Simulation summary

DFT-PBEsol run on hexagonal MoCr2AlC2 (space group #194) finished: density of states within about 0.4 eV of the Fermi level = 0.773 states/eV per atom, spin polarisation near the Fermi level = -0.15 %, shear modulus (Hill average) = 119.7 GPa, Young's modulus (Hill average) = 299.9 GPa, elastic constant C11 = 369.2 GPa, elastic constant C12 = 98.69 GPa